DFT results

Within r2SCAN, Ca2V2O7 in C2/m, no. 12 is found to have a pressure derivative of the band gap of 9.7 meV/GPa, a calculated change in band gap per unit volumetric strain of -0.74 eV, a calculated change in the smallest direct energy gap per unit volumetric strain of -0.64 eV and an incompressibility K of 76.8 GPa.

Within r2SCAN, Ba3Dy4O9 in R32, no. 155 (remark: 4f levels left out) is found to have a pressure derivative of the band gap of 24.7 meV/GPa, a calculated change in band gap per unit volumetric strain of -2.79 eV, a calculated change in the smallest direct energy gap per unit volumetric strain of -2.79 eV and an incompressibility K of 113 GPa.

Within r2SCAN+rVV10, Sr2ScAlSe5 in Cmc21, no. 36 is found to have a pressure derivative of the band gap of -61.4 meV/GPa, a calculated change in band gap per unit volumetric strain of 2.85 eV, a calculated change in the smallest direct energy gap per unit volumetric strain of 2.43 eV and an incompressibility K of 46.4 GPa.

antifluorite K2O in Fm-3m was studied in r2SCAN, where its pressure derivative of the band gap equals 106 meV/GPa, its calculated change in band gap per unit volumetric strain equals -3.45 eV, its calculated change in the smallest direct energy gap per unit volumetric strain equals -4.92 eV and its incompressibility K equals 32.5 GPa.

CaMnTi(PO4)3 in Cc, no. 9 was studied in r2SCAN+U, where its pressure derivative of the band gap equals -0.2 meV/GPa, its calculated change in band gap per unit volumetric strain equals 0.03 eV, its calculated change in the smallest direct energy gap per unit volumetric strain equals 0.03 eV, its fractional change in magnetic moment per fractional change in volume equals 0.17 and its incompressibility K equals 129 GPa.

Zn2V4O9 in P-1, no. 2 was studied in r2SCAN+U, where its pressure derivative of the band gap equals 1.3 meV/GPa, its calculated change in band gap per unit volumetric strain equals -0.26 eV, its calculated change in the smallest direct energy gap per unit volumetric strain equals -1.04 eV, its fractional change in magnetic moment per fractional change in volume equals 0.25 and its incompressibility K equals 202 GPa.

Zn2CrWO6 in P21/c, no. 14 was studied in r2SCAN+U, where its pressure derivative of the band gap equals 6.2 meV/GPa, its calculated change in band gap per unit volumetric strain equals -1.36 eV, its calculated change in the smallest direct energy gap per unit volumetric strain equals -0.19 eV, its fractional change in magnetic moment per fractional change in volume equals 0.19 and its incompressibility K equals 217 GPa.

BaCuScTe2S in Cmcm, no. 63 was studied in r2SCAN+rVV10, where its pressure derivative of the band gap equals -47.1 meV/GPa, its calculated change in band gap per unit volumetric strain equals 2.52 eV and its incompressibility K equals 53.5 GPa.